the gas-phase reaction LaCp2(CF3) → LaCp2 + CF3 by a collision-limit estimate on r2SCAN-D4//PBE0-D3(BJ) (remark: not checked against measurements) => log10 of an upper bound on the high-pressure rate constant in s⁻¹ at 200 °C -15.5, log10 of an upper bound on the high-pressure rate constant in s⁻¹ at 300 °C -9.4, log10 of an upper bound on the high-pressure rate constant in s⁻¹ at 400 °C -5.2
gas-phase reaction HfCl3(OAc) → HfCl3 + OAc by a collision-limit estimate on CCSD(T)//PBE0-D3(BJ) (remark: not checked against measurements; the program warned about an electronic state) => log10 of an upper bound on the high-pressure rate constant in s⁻¹ at 200 °C -42.4, log10 of an upper bound on the high-pressure rate constant in s⁻¹ at 300 °C -31.7, log10 of an upper bound on the high-pressure rate constant in s⁻¹ at 400 °C -24.2
the gas-phase reaction InCl2(OAc) → InCl2 + OAc by a collision-limit estimate on CCSD(T)//PBE0-D3(BJ) (remark: not checked against measurements; the program warned about an electronic state) => log10 of an upper bound on the high-pressure rate constant in s⁻¹ at 200 °C -24.6, log10 of an upper bound on the high-pressure rate constant in s⁻¹ at 300 °C -16.9, log10 of an upper bound on the high-pressure rate constant in s⁻¹ at 400 °C -11.4
gas-phase reaction TiCpCl3 → TiCpCl2 + Cl by a collision-limit estimate on PBE0-D3(BJ) (remark: not checked against measurements) => log10 of an upper bound on the high-pressure rate constant in s⁻¹ at 200 °C -20.9, log10 of an upper bound on the high-pressure rate constant in s⁻¹ at 300 °C -14.3, log10 of an upper bound on the high-pressure rate constant in s⁻¹ at 400 °C -9.7
gas-phase reaction Cu(OAc) → Cu + OAc by a collision-limit estimate on CCSD(T)//PBE0-D3(BJ) (remark: not checked against measurements; the program warned about an electronic state) => log10 of an upper bound on the high-pressure rate constant in s⁻¹ at 200 °C -23.1, log10 of an upper bound on the high-pressure rate constant in s⁻¹ at 300 °C -16.3, log10 of an upper bound on the high-pressure rate constant in s⁻¹ at 400 °C -11.4
gas-phase reaction [Y(OMe)3]2 → 2 Y(OMe)3 by a collision-limit estimate on ωB97M-V//PBE0-D3(BJ) (remark: not checked against measurements) => log10 of an upper bound on the high-pressure rate constant in s⁻¹ at 200 °C -8.0, log10 of an upper bound on the high-pressure rate constant in s⁻¹ at 300 °C -3.1, log10 of an upper bound on the high-pressure rate constant in s⁻¹ at 400 °C 0.3
the gas-phase reaction BMe2(SiH3) → BMe2 + SiH3 by a collision-limit estimate on ωB97M-V//PBE0-D3(BJ) (remark: not checked against measurements) => log10 of an upper bound on the high-pressure rate constant in s⁻¹ at 200 °C -20.8, log10 of an upper bound on the high-pressure rate constant in s⁻¹ at 300 °C -14.0, log10 of an upper bound on the high-pressure rate constant in s⁻¹ at 400 °C -9.2
gas-phase reaction Ru(CO)4(PH3) → Ru(CO)4 + PH3 by a collision-limit estimate on ωB97M-V//PBE0-D3(BJ) (remark: not checked against measurements) => log10 of an upper bound on the high-pressure rate constant in s⁻¹ at 200 °C 4.8, log10 of an upper bound on the high-pressure rate constant in s⁻¹ at 300 °C 7.0, log10 of an upper bound on the high-pressure rate constant in s⁻¹ at 400 °C 8.7
gas-phase reaction LaCp3 → LaCp2 + Cp by a collision-limit estimate on ωB97M(2)//PBE0-D3(BJ) (remark: not checked against measurements) => log10 of an upper bound on the high-pressure rate constant in s⁻¹ at 200 °C -25.6, log10 of an upper bound on the high-pressure rate constant in s⁻¹ at 300 °C -17.4, log10 of an upper bound on the high-pressure rate constant in s⁻¹ at 400 °C -11.6